DFT results

With LDA, we obtain for PdRh (space group P-6m2) a calculated band gap of 0.00 eV.
Calculations on GeLu2TiO6 (space group R3) with LDA yield a calculated band gap of 1.77 eV.
Experiment gives bulk NiSi (Pnma) a band gap of 0 eV (metallic, no gap). With PW91, we obtain for the (010) surface of NiSi (space group Pmmn) (4.9 Å film) a calculated band gap of 0.00 eV.
With LDA (VWN), we obtain for the (0001) surface of LuOF (space group R-3m) (18.6 Å film) a calculated band gap of 4.37 eV.
With HSE06, we obtain for a 2D sheet of Bi5Sb3S6Se6 a calculated band gap of 1.42 eV.
Calculations on HfSiC2 (space group R3m) with WC yield a calculated band gap of 1.18 eV.
Calculations on a 2D sheet of ordered BiSbSeS0.5Te1.5 with HSE06 yield a calculated band gap of 1.02 eV.
In the lab, bulk BaSi2 (orthorhombic BaSi2 type, Pnma) shows a band gap of 1.3 eV (300 K, indirect). With PBEsol, we obtain for the trigonal barium silicide(11-20) surface (space group P-3m1) (d_slab = 8.1 Å) a calculated band gap of 0.00 eV.